DFT results

PbCl2-type BaBr2 was studied in HSE06@PBE, where its calculated minimum direct band gap equals 5.345 eV.